formula, space group, functional, bulk modulus [GPa]
Cs2CdZnP2, P-6m2, PET-OMat-S (machine-learned potential), 29
FeNb₂, "P-3m1, trigonal", MACE-MPA-0 (machine-learned potential), 197
YCuS2, P-421m, PET-OMAD-S (machine-learned potential), 82
AgAuSrBa, "F-43m, cubic", PET-OMat-S (machine-learned potential), 28
TiSn2S3Se3, R3, MACE-MPA-0+D3(BJ) (machine-learned potential), 29
NbHfAsP, "P6₃mc, hexagonal", PBEsol, 159
BiMgKBr₆, "P312, trigonal", PBEsol, 13
VLi₂KSe₄, "I-42m, tetragonal", PBEsol, 25
Ir₂Ru, "P-3m1, trigonal", r²SCAN, 365
Al₂ZnY₃, "P4/mmm, tetragonal", PBEsol, 68
ZnNiMg₂, "Fm-3m, cubic", PET-OMat-S (machine-learned potential), 71
Al₄GaInP₂As₄, "Cm, monoclinic", PET-OMat-S (machine-learned potential), 67